We ran r2SCAN meta-GGA on CsCl-type FeSi (+2% biaxial strain in the (111) plane, other dimensions held) and found that its mean distance to the nearest neighbour is 2.361 Å, its shortest distance from Si to its first shell of neighbours is 2.361 Å and its longest distance from Si to its first shell of neighbours is 2.403 Å.

We ran r2SCAN meta-GGA on AlB in No. 166 (on the lattice of MgB) and found that its mean distance to the nearest neighbour is 2.147 Å and its mean distance from the Al site to its 6 nearest neighbours is 2.518 Å.

When Sc5GaN6 in No. 47 (on the lattice of Sc5InN6) is calculated with HSE06 hybrid DFT, the mean distance to the nearest neighbour is 2.240 Å and the mean distance from the Ga site to its 6 nearest neighbours is 2.230 Å.

When InBiTa2O8 in P-1 (+1.6% biaxial strain in the (001) plane, other dimensions held) is calculated with HSE06 hybrid DFT, the mean distance to the nearest neighbour is 1.988 Å, the shortest distance from Bi to its first shell of neighbours is 2.207 Å and the longest distance from Bi to its first shell of neighbours is 2.996 Å.

We ran r2SCAN meta-GGA on ordered In0.5Al0.5P0.5Sb0.5 in No. 160 (-3.6% biaxial strain in the (0001) plane, other dimensions held) and found that its mean distance to the nearest neighbour is 2.502 Å, its shortest distance from Al to its first shell of neighbours is 2.438 Å and its longest distance from Al to its first shell of neighbours is 2.613 Å.

When Sr2LaNi in No. 99 (on the lattice of Ca2LaNi) is calculated with r2SCAN meta-GGA, the mean distance to the nearest neighbour is 3.128 Å and the mean distance from the Sr site to its first shell of neighbours is 3.752 Å.

We ran r2SCAN meta-GGA on Mg3HgS4 in P-43m (+3% biaxial strain in the (110) plane, other dimensions held) and found that its mean distance to the nearest neighbour is 2.508 Å, its shortest distance from S to its first shell of neighbours is 2.492 Å and its longest distance from S to its first shell of neighbours is 2.616 Å.

When PtAl4 in No. 166 (on the lattice of NiAl4) is calculated with r2SCAN meta-GGA, the mean distance to the nearest neighbour is 2.653 Å and the mean distance from the Pt site to its 6 nearest neighbours is 2.591 Å.

When ZrHfSe2Te2 in P2/m (on the lattice of ZrTiSe2Te2) is calculated with rVV10, the mean distance to the nearest neighbour is 2.761 Å and the mean distance from the Hf site to its 6 nearest neighbours is 2.825 Å.

When LiNbO3-type LiTaO3 (+3% uniaxial strain along [0001], other dimensions held) is calculated with r2SCAN meta-GGA, the mean distance to the nearest neighbour is 1.941 Å, the shortest distance from Ta to its first shell of neighbours is 1.908 Å and the longest distance from Ta to its first shell of neighbours is 2.105 Å.

We ran r2SCAN meta-GGA on Sn7Se2Te5 in No. 12 (+4.5% shear strain between [100] and [010]) and found that its mean distance to the nearest neighbour is 3.033 Å, its shortest distance from Se to its first shell of neighbours is 2.947 Å and its longest distance from Se to its first shell of neighbours is 3.206 Å.

When stibnite Sb2S3 in No. 62 (+2% uniaxial strain along [001], other dimensions held) is calculated with HSE06+D3, the mean distance to the nearest neighbour is 2.480 Å, the shortest distance from Sb to its first shell of neighbours is 2.443 Å and the longest distance from Sb to its first shell of neighbours is 2.815 Å.

When MgCdHg4Te6 in P3m1 (+1.5% biaxial strain in the (0001) plane, other dimensions held) is calculated with r2SCAN meta-GGA, the mean distance to the nearest neighbour is 2.858 Å, the shortest distance from Te to its first shell of neighbours is 2.825 Å and the longest distance from Te to its first shell of neighbours is 2.882 Å.

We ran r2SCAN meta-GGA on LuScIn4S8 in C2/m (-3% biaxial strain in the (010) plane, other dimensions held) and found that its mean distance to the nearest neighbour is 2.525 Å, its shortest distance from S to its first shell of neighbours is 2.481 Å and its longest distance from S to its first shell of neighbours is 2.634 Å.

When low quartz (SiO2) (+4.5% shear strain between [1-100] and [0001]) is calculated with HSE06 hybrid DFT, the mean distance to the nearest neighbour is 1.608 Å, the shortest distance from O to its first shell of neighbours is 1.602 Å and the longest distance from O to its first shell of neighbours is 1.617 Å.

When beta-BaZrF6 (+3% biaxial strain in the (001) plane, other dimensions held) is calculated with HSE06 hybrid DFT, the mean distance to the nearest neighbour is 2.179 Å, the shortest distance from Zr to its first shell of neighbours is 2.032 Å and the longest distance from Zr to its first shell of neighbours is 2.293 Å.

We ran r2SCAN meta-GGA on HfMo in No. 67 (on the lattice of TiMo) and found that its mean distance to the nearest neighbour is 2.627 Å and its mean distance from the Hf site to its 14 nearest neighbours is 3.007 Å.

We ran r2SCAN meta-GGA on Mo4GaC2As in No. 187 (on the lattice of V4GaC2As) and found that its mean distance to the nearest neighbour is 2.189 Å and its mean distance from the Mo site to its 3 nearest neighbours is 2.067 Å.

When SrAl2Te4 in No. 97 (on the lattice of CaAl2Te4) is calculated with r2SCAN meta-GGA, the mean distance to the nearest neighbour is 2.743 Å and the mean distance from the Sr site to its 8 nearest neighbours is 3.459 Å.

When ordered Cd0.25Hg0.25Zn0.5Se in No. 111 (+1.5% shear strain between [110] and [001]) is calculated with HSE06 hybrid DFT, the mean distance to the nearest neighbour is 2.525 Å, the shortest distance from Cd to its first shell of neighbours is 2.640 Å and the longest distance from Cd to its first shell of neighbours is 2.647 Å.

When NaBrF2 in P63/mmc (on the lattice of NaClF2) is calculated with r2SCAN meta-GGA, the mean distance to the nearest neighbour is 2.055 Å and the mean distance from the Br site to its 2 nearest neighbours is 1.973 Å.

When V3Pd2 in No. 139 (on the lattice of V3Au2) is calculated with r2SCAN meta-GGA, the mean distance to the nearest neighbour is 2.621 Å and the mean distance from the Pd site to its 13 nearest neighbours is 2.888 Å.

When WInO4 in No. 14 (-3.6% uniaxial strain along [100], other dimensions held) is calculated with r2SCAN meta-GGA, the mean distance to the nearest neighbour is 1.952 Å, the shortest distance from O to its first shell of neighbours is 1.907 Å and the longest distance from O to its first shell of neighbours is 2.149 Å.

When RhGeO4 in No. 65 (+2% uniaxial strain along [010], other dimensions held) is calculated with r2SCAN meta-GGA, the mean distance to the nearest neighbour is 1.909 Å, the shortest distance from Rh to its first shell of neighbours is 1.959 Å and the longest distance from Rh to its first shell of neighbours is 2.017 Å.

We ran r2SCAN meta-GGA on CoCuAl in No. 107 (-3.6% uniaxial strain along [110], other dimensions held) and found that its mean distance to the nearest neighbour is 2.375 Å, its shortest distance from Cu to its first shell of neighbours is 2.426 Å and its longest distance from Cu to its first shell of neighbours is 2.842 Å.

We ran r2SCAN meta-GGA on MgYSn2 in No. 123 (+2.25% shear strain between [001] and [110]) and found that its mean distance to the nearest neighbour is 3.201 Å, its shortest distance from Sn to its first shell of neighbours is 3.201 Å and its longest distance from Sn to its first shell of neighbours is 3.362 Å.

We ran r2SCAN meta-GGA on ThO2 in No. 225 (-2.25% uniaxial strain along [111], other dimensions held) and found that its mean distance to the nearest neighbour is 2.380 Å, its shortest distance from Th to its first shell of neighbours is 2.380 Å and its longest distance from Th to its first shell of neighbours is 2.417 Å.

When NaIrTe2 in P63/mmc (+1.5% biaxial strain in the (0001) plane, other dimensions held) is calculated with HSE06 hybrid DFT, the mean distance to the nearest neighbour is 2.861 Å, the shortest distance from Na to its first shell of neighbours is 3.370 Å and the longest distance from Na to its first shell of neighbours is 3.370 Å.

We ran DFT (PBEsol) on ordered AlSe0.5S0.5 in No. 160 (on the lattice of In2SeS) and found that its mean distance to the nearest neighbour is 2.627 Å and its mean distance from the Al site to its 6 nearest neighbours is 2.957 Å.

We ran r2SCAN meta-GGA on MgY2SiO6 in No. 87 (on the lattice of MgLa2SiO6) and found that its mean distance to the nearest neighbour is 1.947 Å and its mean distance from the Y site to its 12 nearest neighbours is 2.712 Å.

When La4N2Te3 in No. 15 (on the lattice of La4N2Se3) is calculated with HSE06 hybrid DFT, the mean distance to the nearest neighbour is 2.580 Å and the mean distance from the Te site to its first shell of neighbours is 3.471 Å.

When rutile SnO2 in P42/mnm (+1.5% shear strain between [001] and [110]) is calculated with r2SCAN meta-GGA, the mean distance to the nearest neighbour is 2.061 Å, the shortest distance from O to its first shell of neighbours is 2.061 Å and the longest distance from O to its first shell of neighbours is 2.078 Å.